Crystal  Space group  Case  Functional  Net moment [μB/atom]
Cr₂TiTe₂Se₂  Cm  ε_[100] = -0.5%, uniaxial  PBEsol  0.9
MnPtCoGe  F-43m  -  r2SCAN-L  1.5
VZrS₂Se₂  C2/m  -  rev-vdW-DF2  0.2
Na2OsCl6  R-3  -0.5% biaxial strain in the (0001) plane  optPBE-vdW  0.2
BaCuCrAs₂  I4̄m2  120° spin spiral  WC  0.0
Ni₂Au  P3̄m1  -  rSCAN  0.4
FePd6Sb  P4/mmm  +3% biaxial strain in the (001) plane  r2SCAN  0.6
Gd₄SnPTe₂  Imma  C2/m chemical order, 62% hetero-pairs  r2SCAN  3.5